Calculated properties

crystal; case; theory; remark; result
reaction Ni(CH2CHCH2)(Cp)* → Ni(cyclo[CCHCHCHCH])(CH2CHCH2)* + H* on Ni/Si-terminated NiSi(010) (axes b < a < c); -; r²SCAN+rVV10//rev-vdW-DF2; "the same calculation in rev-vdW-DF2 missed its lab check; the barrier may be far too high, as the path may not begin at the reactant's lowest pose"; "reaction barrier measured from the adsorbed reactant 1.31 eV; energy of the activated complex relative to the reactant in the gas phase -1.78 eV"
reaction CoCp2* → Co(Cp)* + (Cp)* on Co/Si-terminated CoSi(100) precovered with 20.5 Co per nm²; supercell area of 1.56 nm²; optB88-vdW//rev-vdW-DF2; "the same calculation in rev-vdW-DF2 missed its lab check on clean surfaces' barriers; it may split as it lands; the path may rise further; only an estimate, as no saddle converged"; reaction barrier measured from the adsorbed reactant 1.09 eV
H₂O₂* → 2 OH* step on Rh(111) bearing an adlayer of 9.9 CO/nm²; supercell area of 1.01 nm²; optB88-vdW//rev-vdW-DF2; the same calculation in rev-vdW-DF2 missed its lab check on clean surfaces' barriers; "reaction barrier measured from the adsorbed reactant 0.16 eV; reverse activation barrier from the separately adsorbed products 2.37 eV"
the reaction SiF2I* → SiF2* + I* on Si-terminated Mo5Si3(110); -; RPBE//rev-vdW-DF2; -; reaction barrier measured from the adsorbed reactant 0.27 eV
reaction Ru(CH2CHCH2)2(cod)* → Ru(CH2CHCH2)2* + cod* on Ru(0001) precovered with 10.1 H per nm²; 1.59 nm² cell, cod: 1,5-cyclooctadiene; optB88-vdW//rev-vdW-DF2; "the same calculation in rev-vdW-DF2 missed its lab check on clean surfaces' barriers; the search may have missed a lower arrangement of the layer; DFT didn't follow the whole path"; "reaction barrier measured from the adsorbed reactant 1.82 eV; energy of the activated complex relative to the reactant in the gas phase 0.49 eV"
elementary step cyclo[CH(SiCl₂)CHCHCHCH]* → cyclo[CH(SiCl)CHCHCHCH]* + Cl* on the Si/Ti-terminated Ti₅Si₃(0001) surface; -; rev-vdW-DF2; "this method missed its lab check; the program warned about an electronic state; the path may rise further; only an estimate, as no saddle converged; the top lies below the separated reactants or products"; reaction barrier measured from the adsorbed reactant -0.08 eV
H₂* → 2 H* on ethylbenzene-precovered Mo(321) (1.8 PhEt nm⁻²); 1.67 nm² cell, PhEt: ethylbenzene; RPBE//rev-vdW-DF2; it may split as it lands; reaction barrier measured from the adsorbed reactant 0.02 eV
the reaction SiH3CH3* → CH3* + SiH3* on Si-terminated Mo3Si(110) precovered with 7.4 CH3 per nm²; 1.35 nm² cell; optB88-vdW//rev-vdW-DF2; "the same calculation in rev-vdW-DF2 missed its lab check on clean surfaces' barriers; the layer rearranges into a higher form than its reference, and a lower one may exist; the layer has a lower arrangement that the search missed"; reaction barrier measured from the adsorbed reactant 0.89 eV